Computed values

DD-RSH-CAM gives a nickel-on-magnesium substitution (Ni_{Mg}) in Ag2MgSiS4 in I-4, #82 an ε(0/−) − Ev of 3.48 eV and an Ec − ε(0/−) of 0.15 eV. r²SCAN with HSE06 band edges predicts that a potassium vacancy (V_{K}) in potassium metatitanate in Cmcm, #63 (remark: further charges may be stable) has an ε(0/−) − Ev of 0.98 eV and an Ec − ε(0/−) of 4.21 eV. DFT-HSE06 predicts that a europium-on-copper substitution (Eu_{Cu}) in Cu2AlBSe4 in I-4, #82 (2c lattice site at (0, 0.5, 0.25) in reduced coordinates) (remark: further charges may be stable) has an ε(+/0) − Ev of 2.36 eV and an Ec − ε(+/0) of 0.28 eV. r²SCAN+rVV10 with HSE06 band edges predicts that hydrogen in an interstitial position (H_{i}) in galena (lead monosulfide) in Fm-3m, #225 has an ε(+/−) − Ev of 0.69 eV and an Ec − ε(+/−) of 0.12 eV. DD-RSH-CAM gives a lithium-on-strontium substitution (Li_{Sr}) in SrCaMgSbAs in Cmc21, #36 an ε(0/−) − Ev of 0.05 eV and an Ec − ε(0/−) of 1.65 eV. r²SCAN with HSE06 band edges predicts that La on Ba's site in Ba3CaSi2 in Ibam (site 4a at 0 0 0.25) (remark: further charges may be stable) has an ε(+/0) − Ev of 0.34 eV and an Ec − ε(+/0) of 0.00 eV. DFT-HSE06 gives oxygen on the fluorine site (O_{F}) in podlesnoite (BaCa2(CO3)2F2) (remark: further charges may be stable) an ε(0/−) − Ev of 2.42 eV and an Ec − ε(0/−) of 4.36 eV. r²SCAN with HSE06 band edges gives a magnesium-on-aluminum substitution (Mg_{Al}) in BaAl4O7 in Pnma, #62 (Wyckoff position 8d at (0.16, 0.0, 0.8)) (remark: further charges may be stable) an ε(0/−) − Ev of 1.86 eV and an Ec − ε(0/−) of 4.17 eV. DD-RSH-CAM predicts that O vacancy in delafossite CuAlO2 in R-3m (remark: further charges may be stable) has an ε(2+/+) − Ev of 0.85 eV, an Ec − ε(2+/+) of 3.48 eV, an ε(+/0) − Ev of 1.76 eV and an Ec − ε(+/0) of 2.58 eV. DD-RSH-CAM gives a germanium interstitial (Ge_{i}) in erbium digermanate in P41212, #92 (remark: further charges may be stable; 4f levels left out) an ε(4+/2+) − Ev of 3.79 eV, an Ec − ε(4+/2+) of 3.77 eV, an ε(2+/0) − Ev of 5.44 eV and an Ec − ε(2+/0) of 2.11 eV. r²SCAN+rVV10 with HSE06 band edges gives Te vacancy in Ag2InGaTe2Se2 in C2 (remark: further charges may be stable) an ε(2+/0) − Ev of 0.27 eV and an Ec − ε(2+/0) of 0.88 eV. DD-RSH-CAM predicts that a tin-on-indium substitution (Sn_{In}) in calcium indium sulfide in Cccm, #66 (remark: further charges may be stable) has an ε(+/−) − Ev of 2.64 eV and an Ec − ε(+/−) of 0.95 eV. DFT-HSE06 predicts that the selenium-indium pair (Se_{Si}–In_{Si}) in diamond cubic elemental silicon in Fd-3m, #227 has an ε(+/0) − Ev of 0.94 eV and an Ec − ε(+/0) of 0.21 eV. r²SCAN with HSE06 band edges gives a fluorine-on-sulfur substitution (F_{S}) in Cu2Al2Se3S in C2, #5 (remark: further charges may be stable) an ε(+/−) − Ev of 1.86 eV and an Ec − ε(+/−) of 0.60 eV. DFT-HSE06 predicts that a fluorine vacancy (V_{F}) in ScRhF6 in R-3, #148 has an ε(+/0) − Ev of 1.63 eV, an Ec − ε(+/0) of 2.69 eV, an ε(0/−) − Ev of 4.05 eV and an Ec − ε(0/−) of 0.27 eV. r²SCAN+rVV10 with HSE06 band edges predicts that an antimony-on-tin substitution (Sb_{Sn}) in Zn2SnSe4 in I-4, #82 has an ε(+/0) − Ev of 1.01 eV, an Ec − ε(+/0) of 0.76 eV, an ε(0/−) − Ev of 1.41 eV and an Ec − ε(0/−) of 0.36 eV. PBE0 predicts that Ca on Al's site next to Mg on Al's site in wurtzite AlN in P63mc has an ε(+/0) − Ev of 0.73 eV, an ε(0/−) − Ev of 1.28 eV and an ε(−/2−) − Ev of 2.30 eV. r²SCAN with HSE06 band edges gives a europium-on-mercury substitution (Eu_{Hg}) in HgBeSe2 in I-42d, #122 an ε(+/0) − Ev of 0.54 eV and an Ec − ε(+/0) of 1.32 eV. DFT-HSE06 gives a magnesium-on-scandium substitution (Mg_{Sc}) in ScWN3 in R3c, #161 an ε(3+/−) − Ev of 1.17 eV and an Ec − ε(3+/−) of 1.27 eV. DFT-HSE06 predicts that a hydrogen vacancy (V_{H}) in C16H17N3O4 in P-1, #2 (Wyckoff 2i, at 0.19 0.44 0.7 in direct coordinates) (remark: further charges may be stable) has an ε(0/−) − Ev of 1.76 eV and an Ec − ε(0/−) of 0.83 eV. r²SCAN+rVV10 with HSE06 band edges predicts that a selenium interstitial (Se_{i}) in TlDySe2 in R-3m, #166 (remark: further charges may be stable; 4f levels left out) has an ε(0/−) − Ev of 0.60 eV, an Ec − ε(0/−) of 1.10 eV, an ε(−/2−) − Ev of 0.79 eV and an Ec − ε(−/2−) of 0.91 eV. DFT-HSE06 predicts that a palladium interstitial (Pd_{i}) in Ta2Pd3Se8 in Pbam, #55 (remark: further charges may be stable) has an ε(+/0) − Ev of 0.55 eV and an Ec − ε(+/0) of 0.68 eV. DFT-HSE06 predicts that hydrogen in an interstitial position (H_{i}) in Sr2TeF2 in I4/mmm, #139 has an ε(+/−) − Ev of 1.41 eV and an Ec − ε(+/−) of 1.71 eV. DFT-HSE06 gives selenium on the zinc site (Se_{Zn}) in HgZn2Se3 in Cc, #9 (on the 4a site, fractional coordinates 0.0, 0.42, 0.0) an ε(2+/+) − Ev of 0.21 eV, an Ec − ε(2+/+) of 1.23 eV, an ε(+/0) − Ev of 0.51 eV and an Ec − ε(+/0) of 0.93 eV. DFT-HSE06 gives a silicon vacancy (V_{Si}) in Ca2GeSiN4 in I-4, #82 an ε(4+/3+) − Ev of 0.89 eV, an Ec − ε(4+/3+) of 4.12 eV, an ε(3+/2+) − Ev of 0.95 eV, an Ec − ε(3+/2+) of 4.05 eV, an ε(2+/+) − Ev of 1.92 eV and an Ec − ε(2+/+) of 3.09 eV. r²SCAN with HSE06 band edges gives a sulfur vacancy (V_{S}) in lithium hexathiohypodiphosphate in P-3m1, #164 (Wyckoff 6i, at 0.44 0.56 0.75 in direct coordinates) (remark: further charges may be stable) an ε(2+/+) − Ev of 0.21 eV, an Ec − ε(2+/+) of 3.51 eV, an ε(+/0) − Ev of 0.62 eV and an Ec − ε(+/0) of 3.10 eV. r²SCAN+rVV10 with HSE06 band edges predicts that a fluorine-on-oxygen substitution (F_{O}) in C18H15CrNO3 in P-1, #2 (Wyckoff 2i, at 0.41 0.1 0.03 in direct coordinates) has an ε(+/0) − Ev of 1.44 eV, an Ec − ε(+/0) of 2.53 eV, an ε(0/−) − Ev of 3.51 eV and an Ec − ε(0/−) of 0.47 eV. r²SCAN+rVV10 with HSE06 band edges predicts that hydrogen in an interstitial position (H_{i}) in InGeTe3 in P-31m, #162 has an ε(+/−) − Ev of 0.89 eV and an Ec − ε(+/−) of 0.16 eV. r²SCAN+rVV10 with HSE06 band edges predicts that Sb vacancy in Sr2MgSb2 in Cmc21 (site 4a at 0 0.44 0.79) has an ε(2+/+) − Ev of 0.46 eV, an Ec − ε(2+/+) of 0.90 eV, an ε(+/0) − Ev of 1.26 eV and an Ec − ε(+/0) of 0.10 eV. DFT-HSE06 predicts that a nickel-on-gallium substitution (Ni_{Ga}) in monoclinic gallium sesquioxide (Wyckoff 4i, at 0.34 0 0.19 in direct coordinates) has an ε(+/0) − Ev of 1.03 eV, an Ec − ε(+/0) of 3.18 eV, an ε(0/−) − Ev of 1.72 eV and an Ec − ε(0/−) of 2.49 eV. DFT-HSE06 gives F on O's site in BaGa2Si2O8 in C2/c (site 8f at 0.14 0.05 0.4) an ε(+/−) − Ev of 4.60 eV and an Ec − ε(+/−) of 1.39 eV. r²SCAN with HSE06 band edges predicts that Cu vacancy in Cu2MgSiTeSe3 in Cm has an ε(0/−) − Ev of 0.08 eV and an Ec − ε(0/−) of 1.70 eV.